Calculated properties

An O atom (bonded to 4 In at 2.11 to 2.35 Å) (the higher in coupling of 2 such) in amorphous In-Ga-Zn-O (In:Ga:Zn = 10:1:1) (undefected host, quenched structure no. 4) was studied in LAK on r²SCAN geometries (remark: such values missed their lab check; a learned potential made the glass), where its C_Q(¹⁷O) equals 3.12 MHz.
Technetium at the indium position (TcIn) in bixbyite In₂O₃ (Ia3̄, #206) (most favourable atomic arrangement for each defect charge) was studied in HSE06 (remark: not checked against measurements), where its defect relaxation volume in charge state +1 at E_F = E_VBM equals -5.0 Å3 and its relaxation volume for q = +1, E_F at the CBM equals 0.9 Å3.
the reaction TiBr4(g) + 13 AlH(CH3)2(g) → Al3Ti(s) + 6 Al(CH3)3(g) + 4 Al(CH3)2Br(g) + 13/2 H2(g) was studied in ωB97M-V with measured sublimation enthalpies and rev-vdW-DF2's formation energy of the solid (remark: this method missed its lab check), where its enthalpy of reaction at 298 K equals -8.17 eV.
Within r²SCAN+rVV10//rev-vdW-DF2, the reaction CCCC* → CCC* + C* on Al/Ni-terminated NiAl(110) (remark: not checked against measurements) is found to have a reaction energy with each species adsorbed separately of -0.06 eV.
oxygen-deficient m-Hf₀.₇₅Zr₀.₂₅O₂, S.G. P21/c, 4.69% of the oxygen sublattice vacant without charge compensation (fully relaxed, single Hf₂₄Zr₈O₆₁ SQS) was studied in LDA (remark: not checked against measurements), where its shortest pseudocubic lattice parameter equals 5.047 Å, its second-longest pseudocubic lattice parameter equals 5.157 Å and its longest pseudocubic lattice constant equals 5.187 Å.
Within harmonic transition-state theory on r²SCAN+rVV10//rev-vdW-DF2, the reaction Al(CH3CH(CH2)CH3)I* → Al(CH3CH(CH2)CH3)* + I* on Al-terminated θ-CuAl2(001) (remark: the same calculation in rev-vdW-DF2 missed its lab check on barriers) is found to have a log10 k_fwd (s⁻¹) at 200 °C of 8.3, a log10 k_fwd (s⁻¹) at 300 °C of 9.1, a log10 k_fwd (s⁻¹) at 400 °C of 9.6 and a log10 of the reverse rate coefficient in s⁻¹ per surface site at 300 °C, for unit coverages of the reacting species of 8.7.
Within DD-r²SCAN, a pair made of a substitutional nitrogen atom and the vacancy (NGe–VGe) in diamond-cubic Ge (total magnetization (μB): 1 for q = -2, 0 for q = -3) (remark: depends on the cell's size; such values missed their lab check) is found to have an energy released on relaxing charge state -2 from the equilibrium geometry of charge state -3 to its own of 0.07 eV, a Huang–Rhys factor S for relaxation in charge state -2 from the geometry of charge state -3 of 6.6, a 1D effective phonon energy ħΩ, charge -2, -2/-3 CCD of 11 meV, an energy released on relaxing charge state -3 from the equilibrium geometry of charge state -2 to its own of 0.10 eV, a Huang–Rhys factor S for relaxation in charge state -3 from the geometry of charge state -2 of 8.7 and a 1D effective phonon energy ħΩ, charge -3, -2/-3 CCD of 12 meV.
Within r²SCAN+rVV10, a tetragonal P4mm KNbO₃(001) ferroelectric capacitor with Ag(001) electrodes under short-circuit boundary conditions (16 cation planes thick, ending in NbO2 below and KO above, fcc Ag strained to fit the film, abrupt single-domain model, polarized toward the top interface, planes counted from the interface that the polarization points away from) (remark: not checked against measurements) is found to have a mean net Bader charge on the cations of cation layer 13 of 2.83 e, a mean net Bader charge on the cations of cation layer 14 of 0.84 e, a mean net Bader charge on the cations of cation layer 15 of 2.80 e and a mean net Bader charge on the cations of cation layer 16 of 0.82 e.
Within transition-state theory on PBE0-D3(BJ)//ωB97M-V, the gas-phase reaction WBr5 + H2 → WHBr4 + HBr (remark: not checked against measurements; spin-orbit coupling is treated only roughly) is found to have a log10(k_obs/s⁻¹) under pseudo-first-order conditions, 100 Pa co-reactant, 200 °C of -5.1, a log10(k_obs/s⁻¹) under pseudo-first-order conditions, 100 Pa co-reactant, 300 °C of -3.6 and a log10(k_obs/s⁻¹) under pseudo-first-order conditions, 100 Pa co-reactant, 400 °C of -2.5.
the intermediate in the aqueous cleavage of the Si-C bond of SiF3-CH3 (a cluster model of a low-k organosilicate) by HF2⁻ (1 further explicit water, etchant at 1 mol/L, associative path; at this point: adduct) was studied in ωB97M-V/SMD//B3LYP-D4, where its Wiberg bond order between the central Si and the leaving C equals 0.78, its partial charge on the central Si from IAO population analysis equals 1.96 e and its IAO atomic charge on the departing C atom equals -0.95 e.
an isolated pair of neutral Sn and La atoms (lowest electronic state found, the interaction energy over the bare nuclei's repulsion) was studied in scalar-relativistic r²SCAN (remark: not checked against measurements), where its Coulomb screening factor for atoms 0.8 Å apart equals 0.0148, its Coulomb screening factor for atoms 0.9 Å apart equals 0.0105, its Coulomb screening factor for atoms 1 Å apart equals 0.00750 and its Coulomb screening factor for atoms 1.1 Å apart equals 0.00543.
BH adsorbed on Ru(0001) (surface cell area 1.02 nm²) was studied in rev-vdW-DF2, where its work function at a coverage of 15.7 per nm² equals 5.91 eV, its mean net charge per adsorbate from Bader analysis, coverage 15.7 per nm² equals 0.13 e, its work function at a coverage of 16.7 per nm² equals 5.77 eV, its mean net charge per adsorbate from Bader analysis, coverage 16.7 per nm² equals 0.11 e, its work function at a coverage of 17.7 per nm² equals 5.68 eV and its mean net charge per adsorbate from Bader analysis, coverage 17.7 per nm² equals 0.10 e.
Within r2SCAN, an unsupported 3.03-nm-thick nanosheet with (111) faces, made of IrAl (Pm3̄m, #221) (35 atomic layers, symmetric Al termination) is found to have an optimized spacing between layers 1 and 2, counted from the top surface of 0.873 Å, an optimized spacing between layers 2 and 3, counted from the top surface of 0.577 Å and an optimized spacing between layers 3 and 4, counted from the top surface of 1.161 Å.
Within r²SCAN ΔSCF on r²SCAN+rVV10 geometries, a Mo atom (in F4Mo; bonded to 4 F, and to 2 O of the surface) of reacted MoF6 (split into F4Mo (on Mo and O) and 2 × F (on Mo)) on Mo(110)-(2×1) with 0.5 ML of O in threefold hollow sites (coverage = 0.89/nm2) (remark: its lab check passed, but had no case like this; other products may be lower; less sure for a transition metal in a compound) is found to have a Mo 3d5/2 binding energy (referenced to the Fermi level, calibrated to one measured line) of 230.63 eV, a Mo 3d5/2 core-level shift with respect to the substrate line of 2.73 eV, an initial-state part of BE(Mo 3d5/2) − BE(substrate Mo 3d5/2) of 3.18 eV and a final-state contribution to the Mo 3d5/2 core-level shift relative to the substrate peak of -0.45 eV.
Within r2SCAN, an O atom (bonded to 1 In, 1 Ga and 1 Zn; to 2 In, 1 Ga and 1 Zn without the defect; 3.10 Å from the defect) at an O vacancy holding two H (charge 0; as two H on metals; the missing O was bonded to 1 In, 1 Ga and 2 Zn; nearest metals Zn at 1.9 Å, Ga at 1.9 Å, Zn at 2.2 Å, In at 2.8 Å and Ga at 3.4 Å) in amorphous In-Ga-Zn-O (In:Ga:Zn = 3:1:2) (remark: such values missed their lab check; a learned potential made the glass) is found to have a C_Q(¹⁷O) of 3.98 MHz and a quadrupolar asymmetry of 0.80.
Within ωB97M-V//ωB97X-D3(BJ), gaseous Ag(CNMe)⁻ (in loosely held pieces, anion of: (methyl isocyanide)silver) is found to have a 2S+1 (ground state) of 1.
Within RPBE//rev-vdW-DF2, CH on N/Ti-terminated TiN(100) (remark: the same calculation in rev-vdW-DF2 missed its lab check) is found to have a reaction energy of formation from gaseous CH₄ and gaseous H₂ of 2.87 eV.
Dichlorobis(cyclopentadienyl)hafnium adsorbed on amorphous HfO2 with 6.7 OH per nm² (1.19 nm² cell, gas at 10 Pa) was studied in transition-state theory on ωB97M-V//r²SCAN+rVV10 (remark: not checked against measurements; one patch of a glass that a learned potential made), where its log10 θ_mol,eq (fractional, non-reactive) at 250 °C equals -0.3.
Within r²SCAN + harmonic transition-state theory, an O-vacancy defect near the HfO₂(100) (orthorhombic)/SiO₂ (amorphous) interface (0.3 Å into the orthorhombic HfO2 from interface 1, total charge +1, reaction: H in the O vacancy → the vacancy + H on a nearby anion) (remark: one path at one site in one model; only H's modes are counted; no tunnelling; not checked against measurements) is found to have a KIE (k_H/k_D) of the forward reaction at 125 °C of 2.7, a KIE (k_H/k_D) of the forward reaction at 400 °C of 1.9, a reverse H/D kinetic isotope effect at 125 °C of 4.8 and a reverse H/D kinetic isotope effect at 400 °C of 2.7.
Within rev-vdW-DF2//r²SCAN+rVV10, the reaction SiMe3* → SiMe2* + Me* (further dissociation; following SiMe3(NMe2) → SiMe3* + NMe2*; the grafted Si is bonded to three Cu of the surface) on clean (111) surface of Cu (0.88 nm² surface cell) (remark: not checked against measurements) is found to have a reaction energy of 0.83 eV.
The reaction Si-CH3 + H2O → Si-OH + CH4 of one molecule with one Si-CH3 bond in methylated silica glass (SiCOH) with equal numbers of methyl groups and Si atoms (simulation cell Si₂₂C₂₂O₃₃H₆₆) (one bond selected for low E_TS, r = 1.84 Å, θ(Si–C–X) = 111°/111°/112°, nearest neighbors of attacked Si: 3 O and 1 C, of leaving C: 3 H and 1 Si) was studied in PBE0-D3(BJ) on r²SCAN+rVV10 geometries (remark: not checked against measurements; the glass is a bond-switching model), where its energy of the pre-reaction complex relative to the gas-phase molecule and the bare glass equals -0.36 eV.
Within transition-state theory on PBEsol with r²SCAN+rVV10's prefactor, a single Co adatom on Ta(110) with In in a quarter of its top layer (remark: not checked against measurements; functionals disagree on its spin; the added element's arrangement is assumed; the prefactor is assumed, and may be tenfold off) is found to have a k_ex per path, adatom ↔ surface atom (T = 25 °C) of 0.29 s⁻¹, a k_ex per path, adatom ↔ surface atom (T = 100 °C) of 130 s⁻¹, a k_ex per path, adatom ↔ surface atom (T = 250 °C) of 130000 s⁻¹ and a k_ex per path, adatom ↔ surface atom (T = 400 °C) of 5.8e+06 s⁻¹.
Within HSE06 ΔSCF, an Al atom (bonded to 4 O at 1.79 to 1.84 Å; 2.2 Å from the defect's centre; 4.6 Å into the amorphous Al2O3 from the interface) at an O vacancy (charge +2; 4.5 Å into the amorphous Al2O3 from the interface) in a stack of Al₂O₃-covered, cation-terminated In₀.₅Ga₀.₅As(001) (remark: atoms' shifts narrowly missed their lab check; one small model of the interface; the alloy is an ordered stand-in; the frozen core made Al's shifts 12% off in test molecules) is found to have an Al 2p core-level shift relative to the same atom in the defect-free structure of 1.23 eV.
the gas-phase ion-pair formation e⁻ + PtCp(OH) → PtCp⁺ + OH⁻ + e⁻ was studied in ωB97M-V//ωB97X-D3(BJ) (remark: not checked against measurements; a ground state's spin is unsure), where its thermodynamic threshold (T = 0 K) equals 9.06 eV.
gamma-TiCu (orientation-averaged, single crystal, diffuse surface scattering (p = 0)) was studied in r²SCAN + a Boltzmann size-effect model (remark: not checked against measurements; its bulk resistivity comes from a calculation that missed its lab check), where its resistivity of a 5 nm wide square wire at 295 K equals 42.7 μΩ cm, its resistivity of a 10 nm wide square wire at 295 K equals 30.7 μΩ cm, its resistivity of a 20 nm wide square wire at 295 K equals 24.8 μΩ cm and its resistivity of a 50 nm wide square wire at 295 K equals 21.5 μΩ cm.
Within r²SCAN+rVV10//rev-vdW-DF2, the reaction cyclo[C(CH2CH3)(SiCl)CHCHCHCH]* → cyclo[C(CH2CH3)(Si)CHCHCHCH]* + Cl* on Ni/Si-terminated NiSi(010) (axes b < a < c) (remark: not checked against measurements) is found to have a reaction energy with each species adsorbed separately of -0.10 eV.
Within r²SCAN ΔSCF, a pair made of nitrogen at the carbon position and a vacant carbon site (NC–VC) in 4H-SiC (P6₃mc, #186) (4H polytype, charge +1, on the C site with 4 Si at 1.89 Å and the C site with 4 Si at 1.88 to 1.90 Å, atom: Si with 2 C at 1.86 to 1.97 Å and 1 N at 1.90 Å, 1.8 Å from the defect) (remark: such values missed their lab check; the frozen core may make Si's shifts 10 to 20% too large) is found to have a Si 2p BE shift referenced to the same crystallographic site in the pristine host of 0.50 eV, a Si 2p binding energy minus its site-averaged value in the defect-free lattice of 0.49 eV, a Si 2p initial-state CLS vs. the equivalent site in defect-free bulk of 1.01 eV and a final-state contribution to the Si 2p core-level shift relative to the same site in the perfect crystal of -0.51 eV.
Within scalar-relativistic Hartree-Fock, a pair of neutral Li and Bi atoms in vacuum (lowest-energy state found, with respect to the isolated atoms) (remark: not checked against measurements) is found to have an interaction potential at an internuclear distance of 0.4 Å of 816.2 eV, an interaction potential at an internuclear distance of 0.45 Å of 594.5 eV, an interaction potential at an internuclear distance of 0.5 Å of 444.8 eV and an interaction potential at an internuclear distance of 0.6 Å of 266.1 eV.
A Ga atom (bonded to 4 O; 3.33 Å from the defect) at interstitial H (charge -1; as a hydroxyl; nearest metals Ga at 2.3 Å, Ga at 2.4 Å, Ga at 2.4 Å, Ga at 2.9 Å and Ga at 3.0 Å) in amorphous gallium zinc oxide with an atomic Ga:Zn ratio of 5:1 was studied in HSE06 on r²SCAN geometries (remark: such values missed their lab check; a learned potential made the glass; metals trap two of the electrons, and in HSE06 such forms are almost never as stable as charge +1), where its C_Q(⁷¹Ga) equals 18.1 MHz.
the gas-phase dissociative electron attachment e⁻ + GaCl3(PMe3) → GaCl2(PMe3)⁻ + Cl was studied in B2GP-PLYP-D3(BJ)//ωB97X-D3(BJ) (remark: not checked against measurements), where its thermodynamic threshold (T = 0 K) equals 2.41 eV.
Within optB88-vdW//rev-vdW-DF2, the reaction NH* + O* → OH* + N* on Si-terminated ZrSi2(021) (axes c < a < b) (remark: the same calculation in rev-vdW-DF2 missed its lab check) is found to have an E_TS − E_IS, with the reactants adsorbed separately as the initial state of 1.28 eV.
Within r²SCAN+rVV10, Ba-doped polar orthorhombic HfO₂ (Pca2₁) with Ba on 3.12% of cation sites and charge-compensating vacancies on 1.56% of O sites ((111) film, -3% biaxial strain, Hf₃₁BaO₆₃ SQS cell, single domain, axis 1 = long axis, axis 3 ∥ P (fluorite reference)) (remark: not checked against measurements) is found to have a piezoelectric modulus d33,f of a laterally clamped film along the surface normal of -3.77 pm/V.